the reaction Rh(EtCp)(chd)* → Rh(EtCp)* + chd* on Rh(211) precovered with 7.9 O per nm², 1.78 nm² cell, chd: 1,3-cyclohexadiene by RPBE//rev-vdW-DF2 (remark: the layer rearranges into a higher form than its reference, and a lower one may exist; an adsorbate's ring lies on the surface, and has nearly left its metal; the reactant is unbound in this method, so this means little) => intrinsic activation energy of the surface step, from the adsorbed reactant 0.07 eV
cyclo[CH(O)CHCHCH2CHCH]* → cyclo[CH(O)CHCHCHCHCH]* + H* on Ir(100) by optB88-vdW//rev-vdW-DF2 (remark: the same calculation in rev-vdW-DF2 missed its lab check) => intrinsic activation energy of the surface step, from the adsorbed reactant 0.72 eV